First-principles data

## beryllium-doped ZrO2 in the polar Pca2_1 phase, Be on 3.12% of cation sites with compensating V_O on 1.56% of O sites, (111)-oriented film at 0% biaxial strain, single Zr31BeO63 special quasirandom structure
r2SCAN+rVV10 results
effective coordination number around Be: 3.0
d_mean(Be), bond length: 1.564 Å
effective coordination number around Zr: 6.6
d_mean(Zr), bond length: 2.140 Å
effective coordination number around O: 3.3
d_mean(O), bond length: 2.114 Å

## O-site N dopant in amorphous InGaZnO (In/Ga/Zn = 4/2/3), threefold O site in the pristine host, with Ga at 1.85 Å, Zn at 1.87 Å and In at 2.14 Å
r²SCAN results
remark: a learned potential made the glass; not checked against measurements, and a related check on crystals missed; a single hole may be bound too weakly; one site in one model
U_eff: 0.38 eV

## OH-terminated amorphous SiO2 (4.1 OH nm⁻²), reaction [CHO2]* + HfCp(NMe2)3 → NMe2* + [CHO2]Hf(C5H5)(NMe2)2 (HfCp(NMe2)3 = (cyclopentadienyl)tris(dimethylamido)hafnium) at a full inhibitor layer of HCOOH (bound by HCOOH + OH* → CHO2* + H2O; 4.1 per nm²), less one molecule per cell,, 1.45 nm² surface unit cell
optB88-vdW//r2SCAN+rVV10 results
remark: not checked against measurements; one patch of a glass that a learned potential made; the separated products may be too high; the slab has a lower form
ΔE_rxn (separated reactants → separated products): -0.77 eV

## gallium zinc oxide (amorphous, 1 Ga per 1 Zn), O atom (of a hydroxyl; neighbours Ga at 1.83 Å (which has 4 O), Zn at 2.03 Å (4 O); H at 0.997 Å; 1.0 Å from the defect) at interstitial H (charge -1; as a hydroxyl; nearest metals Zn at 2.3 Å, Ga at 2.3 Å, Ga at 2.5 Å, Ga at 3.2 Å and Zn at 3.3 Å)
HSE06 ΔSCF on r2SCAN geometries results
remark: a learned potential made the glass; it may ionize in a larger cell; metals trap two of the electrons, and in HSE06 such forms are almost never as stable as charge +1; includes a lasting rearrangement of the glass; without the cell's charged background, about 0.2 eV higher per unit of positive charge
EB(O 1s) − ⟨EB(O 1s, defect-free film)⟩: 0.62 eV

## intermetallic Al2Y in No. 227, migration of a lattice Al atom into a neighboring V_Al site, migration path of 2.78 Å, initial-to-final site vector (0, -0.25, 0.25) in crystal coordinates
r²SCAN results
remark: not checked against measurements
saddle-point energy relative to the initial state: 0.93 eV

## gaseous TiCl3(acac), acac: acetylacetonato
PBE0-D3(BJ) results
shortest Ti-Cl distance, centre to ligand: 2.201 Å
longest Ti-Cl bond length, centre to ligand: 2.225 Å
shortest Ti-O distance, centre to ligand: 1.911 Å
longest Ti-O bond length, centre to ligand: 2.011 Å
IAO partial charge of the central Ti atom: 1.32 e
QTAIM atomic charge q(Ti) at the central atom: 2.20 e

## unmodified copper (111), ordered monolayer of the phosphonic acid C4H11O3P (R-PO(OH)2 → RPO3* + H2, R = butyl)
BEEF-vdW on rev-vdW-DF2 geometries results
remark: this kind of calculation missed its lab check; at one density or more, includes a rearrangement of the surface; at one density or more, without spin, though the layer may be magnetic
SAM packing density with the lowest energy per adsorbate (3.64 vs 4.55 vs 5.21): 4.55 molecules/nm²

## gold (Au) in No. 225, migration of a substitutional W impurity atom into a neighboring V_Au, migration path of 2.92 Å, initial-to-final site vector (0, 0.5, 0.5) in crystal coordinates
RPBE results
remark: not checked against measurements; sensitive to the k-points; not relaxed in its magnetic state; may depend on the cell's size
saddle-point energy relative to the initial state: 1.15 eV

## gas-phase formation of GeCl3I and SiH2ClI from GeCl4 and SiH2I2 via ligand exchange
transition-state theory with Eckart tunneling on PBE0-D3(BJ)//ωB97X-D3(BJ) results
remark: not checked against measurements
log10 of the bimolecular rate constant in cm³/(molecule·s) at 100 °C (high-pressure limit): -33.5
log10 of the bimolecular rate constant in cm³/(molecule·s) at 200 °C (high-pressure limit): -29.6
log10 of the bimolecular rate constant in cm³/(molecule·s) at 300 °C (high-pressure limit): -27.0
log10 of the bimolecular rate constant in cm³/(molecule·s) at 400 °C (high-pressure limit): -25.2

## gaseous tBuBr⁻, doublet, in loosely held pieces, anion of: tert-butyl bromide
ωB97X-D3(BJ) results
minimum C-H distance: 1.104 Å
shortest C-C distance: 1.498 Å
minimum C-Br distance: 3.892 Å

## SiMe3(NEt2) adsorbed on bare monoclinic WO3(001), coverage 0.92 per nm², intact
r2SCAN+rVV10 results
remark: the gap nearly closes, so it's sensitive to the cell and method; at best metastable, as a reacted form is lower in r2SCAN+rVV10
dispersion component of the adsorption energy from the nonlocal correlation functional: -0.49 eV

## Ga2O3 in the amorphous state, O atom (bonded to 3 Ga at 1.84 to 1.98 Å), pristine structure from quench run 4
r2SCAN with semicore states results
remark: such values missed their lab check; a learned potential made the glass
¹⁷O quadrupolar coupling constant C_Q: 6.61 MHz

## bare Ru(0001), reaction HfCp(NMe2)3 → C11H22HfN3* + H* (by C-H scission; HfCp(NMe2)3 = (cyclopentadienyl)tris(dimethylamido)hafnium) at a full inhibitor layer of benzenethiol (bound by PhSH → C6H5* + S* + ½ H2; 1.9 per nm²), less one molecule per cell,, 1.57 nm² cell, gas at 10 Pa
transition-state theory on optB88-vdW//r2SCAN+rVV10 results
remark: not checked against measurements; assumes that the H is carried off; with estimated vibrations
log10 of the site-normalized net reaction rate in s⁻¹ at 150 °C, with competing channels neglected: 4.0
log10 of the site-normalized net reaction rate in s⁻¹ at 250 °C, with competing channels neglected: 4.0
log10 of the site-normalized net reaction rate in s⁻¹ at 350 °C, with competing channels neglected: 3.1

## InGaZnO4 in the amorphous state, O atom (neighbours Ga at 1.89 Å (which has 4 O), Zn at 1.96 Å (4 O), Zn at 1.99 Å (4 O), Zn at 2.00 Å (4 O)), melt-quench model no. 6, without defects, 1 eV smearing, energy calibration from the experimental ZnO peak position
r2SCAN with half a core hole results
remark: not checked against measurements; a learned potential made the glass
peak absorption cross section at the oxygen K edge (1st peak out of 2): 1.41 Mb
O K-edge XAS peak cross-section (peak 2 of 2): 0.60 Mb

## trinickel boride (Ni3B) in No. 62, r2SCAN-optimized geometry with lattice parameters c < a < b
HSE06 + Boltzmann transport with a constant mean free path results
remark: the same calculation in r2SCAN missed its lab check; a component's sign depends on the scattering that is assumed
weak-field ordinary Hall coefficient at 295 K with the magnetic field along the a axis: 0.136 ×10⁻¹⁰ m³/C
295 K ordinary Hall coeff. (low field, B along b, − for electrons, + for holes): -0.539 ×10⁻¹⁰ m³/C
RH (ordinary, B → 0, B ∥ c, T = 295 K, negative if electron-like): -2.24 ×10⁻¹⁰ m³/C
ordinary ⟨RH⟩ (295 K, B → 0, orientation average): -0.880 ×10⁻¹⁰ m³/C

## B2 ruthenium monoaluminide in No. 221, point defect Y_Ru
RPBE results
remark: not checked against measurements
triply degenerate eigenvalue of the elastic dipole tensor (> 0 for dilatation of the crystal): 18.1 eV

## the gas-phase dissociative electron attachment e⁻ + GeF(OH)2 → Ge(OH)2⁻ + F
B2GP-PLYP-D3(BJ)//ωB97X-D3(BJ) results
remark: not checked against measurements
thermochemical threshold at 0 K: 3.06 eV

## gas-phase reaction Zr(NH2)4 → Zr(NH2)3 + NH2
CCSD(T)//PBE0-D3(BJ) results
remark: not checked against measurements
bond dissociation enthalpy, ΔH_298: 411.1 kJ mol⁻¹

## gas-phase dissociative ionization e⁻ + YCl3(SMe2) → YCl2(SMe2)⁺ + Cl + 2 e⁻
ωB97M-V//ωB97X-D3(BJ) results
remark: not checked against measurements
thermochemical threshold at 0 K: 11.15 eV

## the reaction CH3CH2C(O)CHCHCHCH* → CH3CHC(O)CHCHCHCH* + H* on Ni(111)
harmonic transition-state theory on r2SCAN+rVV10//rev-vdW-DF2 results
remark: the same calculation in rev-vdW-DF2 missed its lab check on barriers
lg(k_fwd/s⁻¹) at 200 °C: 9.8
lg(k_fwd/s⁻¹) at 300 °C: 10.3
lg(k_fwd/s⁻¹) at 400 °C: 10.7

## hydroxylated monoclinic ZrO2(-111), with 4.5 bridging OH per nm², reaction O-H* + HfCl4 → O-HfCl3* + HCl at a full inhibitor layer of acetylacetone (enol) (bound by Hacac + OH* → C5H7O2* + H2O; 3.0 per nm²), 1.33 nm² cell, gas at 10 Pa
transition-state theory on r2SCAN+rVV10 results
remark: not checked against measurements; from a constrained structure, not a true saddle; with estimated vibrations
log10 of the site-normalized net reaction rate in s⁻¹ at 150 °C, with competing channels neglected: -1.4
log10 of the site-normalized net reaction rate in s⁻¹ at 250 °C, with competing channels neglected: -1.2
log10 of the site-normalized net reaction rate in s⁻¹ at 350 °C, with competing channels neglected: -1.1

## aqueous species Bi(HO2)2(H2O)4⁺, roughly octahedral, singlet, ligand bound by 2 O, protonated at O ×2; ligand, in any protonation state: peroxide
B3LYP-D4/C-PCM with no outer waters results
length of the O–H bond to the most positive H atom: 0.973 Å
ZPVE: 341.2 kJ mol⁻¹
CN of Bi: 6

## perovskite-type SrTiO3 in which tin replaces 4 of the titanium atoms in 8 formula units, disorder modeled by one SQS, zero external stress, Cc space group, a ≤ b ≤ c in pseudocubic notation
r2SCAN+rVV10 results
remark: not checked against measurements; omits the quantum motion that keeps real SrTiO3 non-polar; includes local shifts around the defects
mean Ti polar displacement along the a axis: 0.015 Å
mean Ti polar displacement along the b axis: 0.050 Å
avg. Ti polar shift ∥ c: 0.050 Å

## HfSiO4 in I41/amd, Si on Hf's site, charge -1, spin 1/2, about C1 symmetry, nucleus: Si with 3 O at 1.74 to 1.78 Å, part of the defect and with the most spin
HSE results
remark: the isotropic part lacks core polarization
eigenvalue of A(²⁹Si) closest to zero: -2577 MHz
intermediate-magnitude principal value of the ²⁹Si hyperfine tensor: -2580 MHz
largest-magnitude principal value of the ²⁹Si hyperfine tensor: -2725 MHz

## indium zinc oxide (amorphous, 1 In per 3 Zn), O atom (bonded to 1 In and 3 Zn; 2.97 Å from the defect) at an O vacancy holding one H (charge -1; as H on metal; the missing O was bonded to 1 In and 3 Zn; nearest metals In at 1.4 Å, Zn at 1.8 Å, Zn at 2.1 Å, Zn at 2.7 Å and Zn at 3.3 Å)
r²SCAN results
remark: such values missed their lab check; a learned potential made the glass; it may ionize in a larger cell; metals trap two of the electrons, and in HSE06 such forms are almost never as stable as charge +1
¹⁷O quadrupolar coupling constant C_Q: 2.74 MHz
quadrupolar asymmetry: 0.81

## gaseous NbFCl⁻, triplet, anion of: chlorofluoroniobium
B2GP-PLYP-D3(BJ)//ωB97X-D3(BJ) results
remark: a ground state's spin is unsure
quintet-state electronic energy with respect to the triplet state: 0.31 eV

## boron at the coherent heterophase boundary joining the (111) plane of rhodium to the (0001) plane of ruthenium, 1 solute per 0.75 nm², 1:1 surface unit cell match, twist angle 0°, Ru strain -0.6% and -0.6%
RPBE results
remark: the same calculation in r2SCAN missed its lab check; an idealized interface, with no sites tried inside the Ru; the conductor would break within itself first
Rice-Wang ΔW_sep per solute, solute retained on the cleaved Rh surface (< 0 embrittling): -0.17 eV

## Sc + Hg system (two neutral atoms in free space), zero of energy at infinitely separated atoms, lowest electronic state obtained
scalar-relativistic LDA results
remark: not checked against measurements
E_int at R = 1.3 Å: 47.78 eV
E_int at R = 1.4 Å: 32.28 eV
E_int at R = 1.5 Å: 21.85 eV
E_int at R = 1.6 Å: 14.71 eV
E_int at R = 1.8 Å: 6.485 eV
E_int at R = 2 Å: 2.576 eV

## reaction CoCl* + H* → Co* + HCl* on Si-terminated CoSi2(111) precovered with 8.1 Cl per nm², 1.12 nm² surface supercell
optB88-vdW//rev-vdW-DF2 results
remark: the same calculation in rev-vdW-DF2 missed its lab check on clean surfaces' barriers; the layer rearranges into a higher form than its reference, and a lower one may exist; the surface itself rearranges; only an estimate, as no saddle converged
activation energy relative to the separately adsorbed reactants: 1.11 eV

## elemental silicon (Si), point defect Ge_i, spin-polarized, total moment 1 μB at charge state +1 and 0 μB at charge state 0, not the lowest-energy structure but a metastable one at charge state 0
HISS results
remark: one charge is never the lowest (negative U)
generalised configuration coordinate offset ΔQ between the +1 and 0 charge states: 6.65 amu^½ Å
largest atomic displacement between the +1 and 0 charge states: 0.75 Å

## the reaction CCCC* → CCC* + C* on Al/Ni-terminated NiAl(110)
r2SCAN+rVV10//rev-vdW-DF2 results
remark: the same calculation in rev-vdW-DF2 missed its lab check
forward activation barrier from the adsorbed reactant: 1.48 eV

## C in place of one Si atom 4.1 Å below the Si-terminated NbSi2(10-12) surface
r2SCAN+rVV10 on rescaled rev-vdW-DF2 geometries results
remark: the same calculation in rev-vdW-DF2 missed its lab check on pure metals
ΔE_sub for C replacing Si, with μ(C) = E(CH4, gas) − 2 E(H2, gas) and μ(Si) = E(solid Si) per atom: 4.56 eV